Q: What does r2SCAN+rVV10 give for monoclinic PdNTe (P2₁/c, #14)?
A: The PDOS(EF) of palladium 4d orbitals per eV per atom of Pd is 0.27, the PDOS(EF) of nitrogen 2p orbitals per eV per atom of N is 0.005, the PDOS(EF) of tellurium 5s orbitals per eV per atom of Te is 0.020 and the PDOS(EF) of tellurium 5p orbitals per eV per atom of Te is 0.39.

Task: estimate the r2SCAN+U+rVV10 result for rhombohedral silver manganese chloride Ag₆MnCl₁₂ (R3̄, #148).
Answer: PDOS(EF) of silver 4d orbitals per eV per atom of Ag 0.40, PDOS(EF) of manganese 3d orbitals per eV per atom of Mn 0.19 and PDOS(EF) of chlorine 3p orbitals per eV per atom of Cl 0.32

Q: What does r2SCAN meta-GGA give for orthorhombic Mn-Co-Ru compound Mn₂CoRu (Imm2, #44)?
A: The PDOS(EF) of manganese 3d orbitals per eV per atom of Mn is 0.23, the PDOS(EF) of cobalt 3d orbitals per eV per atom of Co is 0.31 and the PDOS(EF) of ruthenium 4d orbitals per eV per atom of Ru is 0.67.

Task: estimate the r2SCAN meta-GGA result for monoclinic Nd₂Fe₂Si₂C (C2/m, #12).
Answer: PDOS(EF) of neodymium 5d orbitals per eV per atom of Nd 0.31, PDOS(EF) of iron 3d orbitals per eV per atom of Fe 0.47, PDOS(EF) of silicon 3p orbitals per eV per atom of Si 0.13 and PDOS(EF) of carbon 2p orbitals per eV per atom of C 0.058

Q: What does r2SCAN meta-GGA give for triclinic Mn-Au-Ga compound MnAu₄Ga (P1̄, #2)?
A: The PDOS(EF) of manganese 3d orbitals per eV per atom of Mn is 0.29, the PDOS(EF) of gold 5d orbitals per eV per atom of Au is 0.078, the PDOS(EF) of gallium 4s orbitals per eV per atom of Ga is 0.14 and the PDOS(EF) of gallium 4p orbitals per eV per atom of Ga is 0.34.

Task: estimate the r2SCAN meta-GGA result for orthorhombic Ca-Au-Ga-Al compound CaAuGa₂Al (Imm2, #44).
Answer: PDOS(EF) of calcium 3d orbitals per eV per atom of Ca 0.25, PDOS(EF) of gold 5d orbitals per eV per atom of Au 0.080, PDOS(EF) of gallium 4s orbitals per eV per atom of Ga 0.032, PDOS(EF) of gallium 4p orbitals per eV per atom of Ga 0.35 and PDOS(EF) of aluminum 3p orbitals per eV per atom of Al 0.28

Q: What does r2SCAN meta-GGA give for Pd4TlSb2As (Imm2)?
A: The PDOS(EF) of palladium 4d orbitals per eV per atom of Pd is 0.24, the PDOS(EF) of thallium 6s orbitals per eV per atom of Tl is 0.16, the PDOS(EF) of thallium 6p orbitals per eV per atom of Tl is 0.20, the PDOS(EF) of antimony 5s orbitals per eV per atom of Sb is 0.079, the PDOS(EF) of antimony 5p orbitals per eV per atom of Sb is 0.47 and the PDOS(EF) of arsenic 4s orbitals per eV per atom of As is 0.068.

Task: estimate the r2SCAN meta-GGA result for tetragonal Ba-Au-Sn compound BaAu₂Sn₂ (P4/nmm, #129).
Answer: PDOS(EF) of barium 5d orbitals per eV per atom of Ba 0.47, PDOS(EF) of gold 5d orbitals per eV per atom of Au 0.11, PDOS(EF) of tin 5s orbitals per eV per atom of Sn 0.067 and PDOS(EF) of tin 5p orbitals per eV per atom of Sn 0.53

Task: estimate the r2SCAN meta-GGA result for orthorhombic Ni-Rh-Cu compound Ni₂RhCu₅ (Pbam, #55).
Answer: PDOS(EF) of nickel 3d orbitals per eV per atom of Ni 1.12, PDOS(EF) of rhodium 4d orbitals per eV per atom of Rh 1.55 and PDOS(EF) of copper 3d orbitals per eV per atom of Cu 0.17

Q: What does r2SCAN meta-GGA give for RhIrZnGe (F-43m)?
A: The PDOS(EF) of rhodium 4d orbitals per eV per atom of Rh is 0.68, the PDOS(EF) of iridium 5d orbitals per eV per atom of Ir is 0.51, the PDOS(EF) of zinc 3d orbitals per eV per atom of Zn is 0.009, the PDOS(EF) of germanium 4s orbitals per eV per atom of Ge is 0.13 and the PDOS(EF) of germanium 4p orbitals per eV per atom of Ge is 0.21.

Q: What does r2SCAN meta-GGA give for tetragonal La-Co-In compound La₁₈Co₂₈In₃ (I4/mmm, #139)?
A: The PDOS(EF) of lanthanum 5d orbitals per eV per atom of La is 0.54, the PDOS(EF) of lanthanum 4f orbitals per eV per atom of La is 0.080, the PDOS(EF) of cobalt 3d orbitals per eV per atom of Co is 0.44, the PDOS(EF) of indium 5s orbitals per eV per atom of In is 0.026 and the PDOS(EF) of indium 5p orbitals per eV per atom of In is 0.54.

Q: What does r2SCAN+rVV10 give for orthorhombic yttrium tin telluride YSn₂Te₄ (Cmcm, #63)?
A: The PDOS(EF) of yttrium 4d orbitals per eV per atom of Y is 0.26, the PDOS(EF) of tin 5s orbitals per eV per atom of Sn is 0.27, the PDOS(EF) of tin 5p orbitals per eV per atom of Sn is 0.12, the PDOS(EF) of tellurium 5s orbitals per eV per atom of Te is 0.011 and the PDOS(EF) of tellurium 5p orbitals per eV per atom of Te is 0.43.